Simulation summary

According to DFT-PBE, VZr3S2Se6 (Pm) has a density of states within about 0.4 eV of the Fermi energy of 0.352 states/eV per atom, a spin polarization around the Fermi energy of 59.82 % and a max. atomic spin moment m_s of 1.553 μ_B.

According to DFT (LDA), ordered Ga1.5Al0.5O3 (Cm, monoclinic) (-1% uniaxial strain along [010]) has a hole effective mass (harmonic mean over directions) of 3.663 m₀.

According to rev-vdW-DF2, WReS4 (P21/m, monoclinic) has a cell length a of 5.695 Å, a cell length b of 3.174 Å, a c-axis length of 12.24 Å, a crystallographic density D_x of 7.532 g/cm^3, a mean nearest-neighbor separation of 2.397 Å and a ∠(a, c) of the conventional cell of 96.84 deg.

According to EAM (force field), WMo3 (P2/m) (-0.75% biaxial strain in the (001) plane) has a cell volume per atom of 15.6 Å³ per atom.

At the PBEsol+D3(BJ) level, AuCu3Sn4 (P-3m1, trigonal) (+1.2% shear strain between [11-20] and [1-100]) shows a density of states within about 0.2 eV of the Fermi energy of 0.352 states/eV per atom.

At the DFT (r2SCAN) level, HfNbMo2 (P2/m) shows a calculated energy band gap of 0.00 eV.

At the DFT (r2SCAN) level, MgHfO3 (R32, rhombohedral) (remark: doubtful) shows a hole effective mass (harmonic mean over directions) of 1.178 m₀.

According to DFT (r2SCAN), Sr2ZrSnO6 (I4/m, tetragonal) has an electron effective mass m* of 0.53 m₀.

According to PET-OMat-S (machine-learned potential), OsSb2 (Pnnm, orthorhombic) (-2% uniaxial strain along [100]) has an E_strained − E_unstrained of 4.349 meV/atom and an applied uniaxial stress (σ > 0 for tension) of -3.311 GPa.

At the SevenNet-0+D3(BJ) (machine-learned potential) level, HgZn5S4Se2 (Cm, monoclinic) shows an E_f of -0.68 eV per atom.

According to DFT (r2SCAN), RuCo2PtAl4 (Cmmm, orthorhombic) has a density of states within about 0.2 eV of the Fermi energy of 0.340 states/eV per atom.

According to DFT-PBEsol, Pb2TiSnO6 (I4mm, tetragonal) (at 3 GPa) (remark: doubtful: the cell's symmetry or starting geometry may have kept it from a lower structure) has a calculated energy band gap of 2.17 eV.

At the DFT-PBEsol level, ordered In0.25Al0.75N (P3m1, trigonal) (at 6 GPa) shows a volumetric change of -3.098 %.

According to DFT-PBEsol, ordered Cd0.2Hg0.8S (R3m, rhombohedral) (-2.4% biaxial strain in the (0001) plane) has an E_strained − E_unstrained of 8.591 meV/atom and an avg. in-plane stress (+ = tension) of -2.252 GPa.

According to PET-OMat-S (machine-learned potential), ZrTaAlC (P-3m1) has an isotropic shear modulus μ (Hill approximation) of 97.09 GPa, a VRH-averaged elastic modulus E of 237.8 GPa, an elastic constant C11 of 264.7 GPa, an elastic constant C12 of 77.07 GPa, an elastic constant C13 of 86.97 GPa and an elastic constant C33 of 263.1 GPa.

According to rSCAN, Sr3Sc3In2C2 (P-4m2, tetragonal) has a density of states within about 0.2 eV of the Fermi energy of 0.867 states/eV per atom.